Computed values

Calculations on B₂AlNP₂ (space group #44) with RPBE (remark: doubtful: it includes the strain energy of another functional's geometry) yield a formation energy from the elements of -0.24 eV atom⁻¹.
Calculations on Cs₂SnBr₅Cl (space group #107) with r²SCAN yield a formation energy from the elements of -1.61 eV atom⁻¹.
With PBEsol, we obtain for WVC₂ (space group #164) a formation energy from the elements of -0.14 eV atom⁻¹.
With PET-OMat-S (machine-learned potential), we obtain for In₂GaN₃ (space group #164) a formation energy from the elements of 0.20 eV atom⁻¹.
With PBE, we obtain for Ti2CuAl (space group P4/mmm) (remark: doubtful: it includes the strain energy of another functional's geometry) a formation energy from the elements of -0.25 eV atom⁻¹.
Calculations on Al3P2N (space group Imm2) with LDA (remark: doubtful: it includes the strain energy of another functional's geometry) yield a formation energy from the elements of -0.83 eV atom⁻¹.
With LAK, we obtain for Cs₃KBr₄ (space group #221) (remark: doubtful: it includes the strain energy of another functional's geometry) a formation energy from the elements of -2.11 eV atom⁻¹.
Calculations on Al₄P₃As (space group #160) with PBEsol yield a formation energy from the elements of -0.53 eV atom⁻¹.